Simulation summary

r2SCAN predicts that the BaLaCuS3(012) surface in Pnma has an E_surf of 0.6 J/m². r2SCAN gives the Pt5Zn6(001) surface in Immm an E_surf of 1.2 J/m². r²SCAN+rVV10 predicts that the (110) surface of Sc6Mg2C in Fm-3m has an E_surf of 1.5 J/m². r2SCAN gives the pyrochlore indium germanate(331) surface (remark: may be polar) an E_surf of 1.5 J/m². r²SCAN+rVV10 predicts that the Ca3PdN(100) surface in Pm-3m has an E_surf of 0.8 J/m². r2SCAN predicts that the (011) surface of La3AgN in Cmcm has an E_surf of 0.8 J/m². r2SCAN gives the Hf4PdCu(110) surface in P4/mmm an E_surf of 2.0 J/m². r2SCAN gives the antiperovskite Sr3BiN(110) surface an E_surf of 0.7 J/m². r2SCAN predicts that the (001) surface of Ca4Sb2S in I-42d (remark: may be polar) has an E_surf of 0.7 J/m². r2SCAN predicts that the Ba5Co5O14(11-20) surface in P-3m1 has an E_surf of 0.9 J/m². r²SCAN+rVV10 gives the HgInPSe(01-15) surface in R3m (remark: may be polar) an E_surf of 0.7 J/m². r2SCAN predicts that the LaIrSi-type BaPtAs(210) surface has an E_surf of 0.6 J/m². r²SCAN+rVV10 gives the (100) surface of NiOsSb6 in C2/m (no spin) an E_surf of 1.1 J/m². r2SCAN predicts that a (01-12)-oriented surface of CoPtO2 (platinum cobaltate) in R-3m (no spin) has an E_surf of 1.6 J/m². r2SCAN predicts that the NdCoAsH(101) surface in P4/nmm has an E_surf of 1.2 J/m². r2SCAN gives the Zr2PtAl3(11-20) surface in R-3m an E_surf of 1.9 J/m². r2SCAN predicts that the Ni3Ga(221) surface in Pm-3m has an E_surf of 2.1 J/m². r²SCAN+rVV10 gives the In7AlSe20(010) surface in Cm an E_surf of 0.6 J/m². r²SCAN+rVV10 gives the (110) surface of Sc6Ru7Al16 in Fm-3m an E_surf of 2.0 J/m². r2SCAN gives the Ba4SbCl5(001) surface in Pmn21 an E_surf of 0.3 J/m². r2SCAN gives the PdAl2(211) surface in Fm-3m an E_surf of 1.2 J/m². PBEsol gives the (111) surface of Ta3Ga2N in P4132 an E_surf of 2.1 J/m². r2SCAN predicts that the Fe3GaAl2(20-23) surface in P63/mmc has an E_surf of 1.7 J/m². r2SCAN predicts that the Zr6ON2(113) surface in Pnnm has an E_surf of 1.8 J/m². r²SCAN+rVV10 gives the TiCoBi(110) surface in F-43m (no spin) an E_surf of 1.8 J/m². r2SCAN gives the (02-21) surface of NaY18Cu5Si6S42 in R3 an E_surf of 0.8 J/m². r²SCAN+rVV10 predicts that the L10 PdZn(211) surface has an E_surf of 1.9 J/m². r2SCAN predicts that the WCr2(331) surface in Fd-3m (no spin) has an E_surf of 3.5 J/m². r2SCAN gives the Fe14CoGa(010) surface in Cmmm an E_surf of 2.5 J/m². r2SCAN predicts that a (210)-oriented surface of ScGe (scandium monogermanide) in Pnma has an E_surf of 1.1 J/m². r2SCAN predicts that the Ti2Cr3Si(11-22) surface in P63/mmc (no spin) has an E_surf of 2.7 J/m². r2SCAN predicts that the Ca2ZnAs2(021) surface in Cmc21 (remark: may be polar) has an E_surf of 0.8 J/m².